Calculated properties

Crystal, Case, Method, Remark, Lower end of the Mo–Mo bond-length range [Å], Longest Mo–Mo bond length [Å], Substrate–adsorbate bond distance d(Mo–C) [Å]
bare Mo(110) slab, "surface Mo atom (bonded to 10 Mo, and to C of the adsorbate; level with the adsorbate-free surface's top heavy atom) beside the adsorbed product of the step Ru(dmbd)(CO)3 → Ru(dmbd)(CO)2* + CO* (dmbd = 2,3-dimethylbutadiene), coverage 0.89 per nm²", r2SCAN+rVV10, the product may have lower forms, 2.65, 3.17, 1.97